{"formula": "silver lead gallium sulfide AgPb2GaS4", "sg": "No. 31", "xc": "PET-MAD-S 1.6 (machine-learned potential)", "minimum optical phonon frequency ω_min at the Γ point (imaginary modes negative) [cm-1]": 18.98}
{"formula": "intermetallic Y3Hg2Al7", "sg": "No. 166", "xc": "PET-MAD-S 1.6 (machine-learned potential)", "minimum optical phonon frequency ω_min at the Γ point (imaginary modes negative) [cm-1]": 53.05}
{"formula": "Ti2Au3", "sg": "Cmcm", "xc": "PET-OMat-S (machine-learned potential)", "minimum optical phonon frequency ω_min at the Γ point (imaginary modes negative) [cm-1]": 53.87}
{"formula": "intermetallic Rh4Zn3Bi", "sg": "No. 139", "xc": "PBEsol", "minimum optical phonon frequency ω_min at the Γ point (imaginary modes negative) [cm-1]": 101.4}
{"formula": "2H-LiTaSe2", "xc": "PBEsol", "minimum optical phonon frequency ω_min at the Γ point (imaginary modes negative) [cm-1]": 39.64, "average ε_∞": 12.67, "long-wavelength index of refraction (isotropic average)": 3.560}
{"formula": "NbVNi4", "sg": "Pmmn", "xc": "PET-OMat-S (machine-learned potential)", "minimum optical phonon frequency ω_min at the Γ point (imaginary modes negative) [cm-1]": 99.63}
{"formula": "manganese nickel silicide Mn2Ni5Si", "sg": "No. 55", "xc": "MACE-MPA-0 (machine-learned potential)", "minimum optical phonon frequency ω_min at the Γ point (imaginary modes negative) [cm-1]": 73.87}
{"formula": "C3H3BrN2Se3", "sg": "No. 11", "xc": "rVV10", "minimum optical phonon frequency ω_min at the Γ point (imaginary modes negative) [cm-1]": -28.94}